Computed values

PBEsol run on tetragonal Ba3In2O6 (I4/mmm), -1% biaxial strain in the (110) plane (remark: without LO-TO splitting) finished: highest zone-center phonon frequency = 575 cm-1
PET-OMat-S (machine-learned potential) run on trigonal Y3Sc2GaN6 (P3m1) (remark: without LO-TO splitting) finished: highest zone-center phonon frequency = 593 cm-1